Computed values

With r2SCAN+rVV10//rev-vdW-DF2, we obtain for c-[C(CHC)CCCHCHCH]* → CCHCHCHC(C)CHC* on Ru(10-11) (remark: the same calculation in rev-vdW-DF2 missed its lab check; the barrier may be far too high, as the path may not begin at the reactant's lowest pose) an activation barrier from the adsorbed reactant of 1.34 eV.
With RPBE//rev-vdW-DF2, we obtain for AlH(N(CH3)3)* decomposition to AlH* and N(CH3)3* over Mo(110) an activation barrier from the adsorbed reactant of 1.25 eV.